DFT results

Q: What does Boltzmann equation in PET-OMat, on a structure that the potential relaxed and DFT didn't give for terbium gallium oxide (Tb4Ga2O9) [P21/c] (temperature: 300)?
A: The off-diagonal share of the lattice thermal conductivity at room temperature in an MLIP-based BTE calculation is 28.00 %, the fraction of the scattering of heat-carrying phonons arising from four-phonon (4ph) processes at room temperature in a Boltzmann transport calculation with a machine learning interatomic potential (MLIP) is 7.0 %, the phonon mean-free-path at a normalised accumulated thermal conductivity of 0.5 at room temperature (Peierls–Boltzmann equation, ML interatomic potential) is 35.6 nm, the a-axis lattice thermal conductivity at room temperature (BTE, machine-learned potential) is 2.08 W m-1 K-1, the bb component of the lattice thermal conductivity tensor at room temperature (BTE with MLIP force constants) is 1.75 W m-1 K-1 and the c-axis lattice thermal conductivity at room temperature from the Boltzmann transport equation with a machine-learned potential is 1.59 W m-1 K-1.

Q: What does phonons alone in r2SCAN, at 300 K give for intermetallic AcCu2Al3 [P6/mmm]?
A: The mean free path of conduction electrons at room temperature with the r2SCAN meta-GGA is 12.1 nm.

Q: What does self-consistent phonons (a learned potential corrected by r2SCAN+rVV10, on DFT's structure as the potential relaxed it when warm) give for HgGe3Si4As2 [C2]?
A: The dynamical stabilization temperature (SCPH, r2SCAN-corrected potential) is 0.0 K, the degree of anharmonicity σ at room temperature from SCPH with a machine-learned potential corrected to r2SCAN, neglecting zero-point vibrations is 0.17, the lowest cell-doubling ω_static (SCPH, 300 K, r2SCAN-corrected MLP) is 41 1/cm, the lowest static optical phonon frequency at Γ (SCPH, r²SCAN-corrected potential, 300 K) is 59 1/cm, the static frequency of the lowest zone-center optical phonon, if polar, at room temperature (SCPH, r2SCAN-corrected potential) is 59 1/cm and the minimum static SCPH frequency in the supercell at room temperature with a machine-learned potential corrected to r2SCAN is 38 1/cm.

Q: What does DFT (r2SCAN) give for Sc3Hf3Os4Ir2 [P-3m1]?
A: The ΔHf is -0.84 eV/atom.

Q: What does DFT (r2SCAN) give for GdLuO3 [C2]?
A: The mean atomic volume is 14.8 Å3/atom.

Q: What does DFT (r2SCAN) give for magnesium platinum hydride (Mg3Pt2H2) [I4/mmm]?
A: The mass density is 8.36 g/cm³, the cohesive energy is 3.55 eV/atom and the total DOS at the Fermi energy is 0.209 per eV per atom.

Task: estimate the hybrid DFT (HSE06) result for Ca3Mg2O2N2 [R-3m].
Answer: mean atomic volume 13.4 Å3/atom

Q: What does DFT (r2SCAN) give for MgZr4C4O [I4/m]?
A: The ΔHf is -1.19 eV/atom.